r2SCAN+rVV10 predicts that the reaction SiCl2(g) + Cl* → SiCl3* (insertion in a surface bond) at a surface Si atom on Cl/Si(001)-(2×1) with ε∥ = −3.0% (2.22 nm² cell) has a Si-Si distance at the transition state (a bond that the reaction forms) of 2.69 Å, a Si-Cl distance at the transition state (a bond that the reaction forms) of 2.45 Å, a Si-Cl distance at the transition state (a bond that the reaction breaks) of 2.24 Å and a lower bound on the transition state's imaginary frequency of 98 cm-1.

r2SCAN+rVV10 gives the reaction SiCl2(g) + H* → SiHCl2* (insertion in a surface bond) at a surface Si atom on H-terminated Si(001)-(2×1) with a subsurface C neighbour (one atom, just below the reaction site) (2.36 nm² cell) a Si-Si distance at the transition state (a bond that the reaction forms) of 2.36 Å, a Si-H distance at the transition state (a bond that the reaction forms) of 1.65 Å, a Si-H distance at the transition state (a bond that the reaction breaks) of 1.84 Å and a lower bound on the transition state's imaginary frequency of 313 cm-1.

r2SCAN+rVV10 gives the reaction SiH3CH3(g) → SiH2CH3* + H* (dissociative adsorption) at the two atoms of one dimer (bare Si and bare Si) on clean Si0.5Ge0.5(001)-2×1 (2.46 nm² cell) (remark: one random arrangement of the alloy) a Si-Si distance at the transition state (a bond that the reaction forms) of 2.80 Å, a H-Si distance at the transition state (a bond that the reaction forms) of 1.60 Å, a Si-H distance at the transition state (a bond that the reaction breaks) of 1.74 Å and a lower bound on the transition state's imaginary frequency of 154 cm-1.

r2SCAN+rVV10 gives the reaction SiH4(g) + H* → SiH3* + H2(g) (exchange with a surface group; the molecule's Si atom gives one of its own H atoms to the leaving group, and takes the surface's) at a surface Si atom on unrelaxed (coherent) Si0.75Ge0.25(001)-(2×1) layer with the in-plane lattice of Si, −1.0% strain, H-terminated surface (2.36 nm² cell) (remark: one random arrangement of the alloy) a Si-Si distance at the transition state (a bond that the reaction forms) of 3.61 Å, a Si-H distance at the transition state (a bond that the reaction forms) of 2.62 Å, a H-H distance at the transition state (a bond that the reaction forms) of 1.14 Å, a Si-H distance at the transition state (a bond that the reaction breaks, shortest of 3) of 1.49 Å, a Si-H distance at the transition state (a bond that the reaction breaks, longest of 3) of 1.65 Å and a lower bound on the transition state's imaginary frequency of 1072 cm-1.

r2SCAN+rVV10 predicts that the reaction Si2H6(g) → SiH3* + SiH3* (dissociative adsorption) at the two atoms of one dimer (bare Si and bare Si) on H-terminated Si(001)-(2×1) apart from the reaction site, with one subsurface Ga atom directly below the reaction site (2.36 nm² cell) has a Si-Si distance at the transition state (a bond that the reaction forms, shorter of two) of 2.54 Å, a Si-Si distance at the transition state (a bond that the reaction forms, longer of two) of 2.88 Å, a Si-Si distance at the transition state (a bond that the reaction breaks) of 2.43 Å and a lower bound on the transition state's imaginary frequency of 213 cm-1.